Pd on Ge's site in diamond-cubic Ge (space group Fd-3m) (net spin 1 μB at charge -1 and 0 μB at charge -2) was studied in HISS (remark: the spin is unsure; this method missed its lab check), where its charge-state transition level (-/2-) referenced to the VBM equals 0.82 eV and its charge-state transition level (-/2-) under the CBM equals 0.25 eV.
Within DD-r2SCAN, a F–Hf defect pair (FO–HfY) in cubic yttrium sesquioxide (most favourable atomic arrangement for each defect charge) (remark: not checked against measurements) is found to have an acceptor ionization energy (0/-) of 6.26 eV, a pressure dependence of the (0/-1) level above EV, d(ET − EV)/dP of 35 meV/GPa and a pressure coefficient of the depth of the (0/-1) charge transition level below the conduction band edge of -6 meV/GPa.
Within DFT-HSE06, Pd substituting for In (PdIn) in cubic indium monophosphide (space group F-43m) (total magnetic moment 2 μB for q = -1 and 1 μB for q = -2) (remark: the spin is unsure) is found to have a charge-state transition level (-/2-) referenced to the VBM of 1.24 eV and a charge-state transition level (-/2-) under the CBM of 0.11 eV.
Within DD-RSH-CAM, Co substituting for B (CoB) in Al7BN8 (space group Cm) (chemically ordered alloy) (remark: less sure for a partly filled d or f shell; a charge may not be stable; the carriers may be the host's own; this method missed its lab check) is found to have a charge-state transition level (-/2-) referenced to the VBM of 5.65 eV and a charge-state transition level (-/2-) under the CBM of 0.25 eV.
Within DD-RSH-CAM + a hydrogenic model with r2SCAN's band mass, Sc substituting for Pb (ScPb) in galena (lead monosulfide) (remark: spin-orbit coupling matters here, and is left out; less sure for a partly filled d or f shell; this method missed its lab check) is found to have a charge-state transition level (+/0) referenced to the VBM of 0.59 eV and a donor ionization energy (+/0) of 0.00 eV.
Within DFT-HSE06, Ta substituting for Zr (TaZr) in zircon-type ZrSiO4 (remark: spin-orbit coupling matters here, and is left out; less sure for a partly filled d or f shell; the host's gap may be too narrow; this method missed its lab check) is found to have a charge-state transition level (+/0) referenced to the VBM of 4.73 eV and a donor ionization energy (+/0) of 1.73 eV.
Within DFT-r2SCAN, an Au–Ge defect pair (AuSi–GeSi) in diamond cubic elemental silicon (total magnetic moment 2 μB for q = +1 and 3 μB for q = 0) (remark: the spin is unsure; this method missed its lab check) is found to have a charge-state transition level (+/0) referenced to the VBM of 0.12 eV and a donor ionization energy (+/0) of 0.66 eV.
Within HSE06 on r2SCAN geometries, an interstitial W atom in a-SiOₓ (x = 1.5) (energetically preferred site of each cell, arithmetic mean over cells) (remark: not checked against measurements; the glass is a bond-switching model; charge or spin leaves the guest in some cells; inside a band) is found to have a charge-state transition level (3+/2+) referenced to the VBM of -0.70 eV.
niobium atom replacing tellurium in a free-standing 2H-MoTe2 monolayer was studied in rev-vdW-DF2 (remark: such values missed their lab check), where its charge-state transition level (+/0) referenced to the VBM equals 0.60 eV, its donor ionization energy (+/0) equals 0.51 eV, its (+1/0) charge transition level relative to the vacuum level equals -4.48 eV, its acceptor ionization energy (0/-) equals 0.85 eV, its charge-state transition level (0/-) under the CBM equals 0.26 eV and its (0/-1) charge transition level relative to the vacuum level equals -4.23 eV.
Within DFT-HSE06, Na substituting for Ga (NaGa) in Ga7AlAs8 (space group F-43m) (ordered alloy, 24g site, CN = 4 (As), mean bond 2.46 Å) (remark: a lower state may be missing; spin-orbit coupling matters here, and is left out; may be too deep; a less sure level) is found to have a charge-state transition level (-/2-) referenced to the VBM of 0.71 eV and a charge-state transition level (-/2-) under the CBM of 0.78 eV.
Within DD-RSH-CAM, interstitial B in rock-salt PbSe (space group Fm-3m) (remark: a lower state may be missing; spin-orbit coupling matters here, and is left out; this method missed its lab check) is found to have a charge-state transition level (3+/+) referenced to the VBM of 0.49 eV and a charge-state transition level (3+/+) under the CBM of 0.04 eV.
Within DFT-r2SCAN, a Ge–Sn defect pair (GeSi–SnSi) in α-quartz silicon(IV) oxide (space group P3_221) (total magnetic moment 0 μB for q = 0 and 1 μB for q = -1) (remark: the same atoms are lower as another defect; this method missed its lab check) is found to have an acceptor ionization energy (0/-) of 5.06 eV and a charge-state transition level (0/-) under the CBM of 1.55 eV.
Within DD-RSH-CAM, Fe on Nb's site in ferroelectric LiNbO3 (space group R3c) (remark: less sure for a partly filled d or f shell; this method missed its lab check) is found to have a charge-state transition level (4+/2-) referenced to the VBM of 2.31 eV, a charge-state transition level (4+/2-) under the CBM of 3.89 eV, a charge-state transition level (2-/3-) referenced to the VBM of 5.11 eV and a charge-state transition level (2-/3-) under the CBM of 1.08 eV.
A Na–Na defect pair (NaMg–NaMg) in magnesium monoxide (space group Fm-3m) (most favourable atomic arrangement for each defect charge) was studied in HSEsol (remark: not checked against measurements), where its acceptor ionization energy (0/-) equals 0.50 eV, its pressure dependence of the (0/-1) level above EV, d(ET − EV)/dP equals -1 meV/GPa and its pressure coefficient of the depth of the (0/-1) charge transition level below the conduction band edge equals 64 meV/GPa.
Within DFT-r2SCAN, a C–Ca defect pair (CO–CaHf) in monoclinic hafnium(IV) oxide (space group P2_1/c) (most favourable atomic arrangement for each defect charge) (remark: not checked against measurements) is found to have an acceptor ionization energy (0/-) of 2.66 eV, a pressure dependence of the (0/-1) level above EV, d(ET − EV)/dP of 2 meV/GPa and a pressure coefficient of the depth of the (0/-1) charge transition level below the conduction band edge of 3 meV/GPa.
Mg substituting for Al (MgAl) in rhombohedral perovskite lanthanum aluminium oxide (total magnetic moment 3 μB for q = +2 and 2 μB for q = +1) was studied in DD-r2SCAN, where its charge-state transition level (2+/+) referenced to the VBM equals 0.52 eV and its charge-state transition level (2+/+) under the CBM equals 5.73 eV.